Simulation summary

When ordered WAl0.5Ga0.5S4 (Cm) (+6.75% shear strain between [010] and [100]) is calculated with AM05, the average DOS within approximately ±0.4 eV of the Fermi level is 0.195 states/eV per atom, the E_strain is 11.77 meV/atom and the τ_shear is 3.026 GPa.

We ran DFT (LDA) on ordered Ta0.5Nb0.5WMo4 (P-1) and found that its average DOS within approximately ±0.4 eV of the Fermi level is 0.528 states/eV per atom.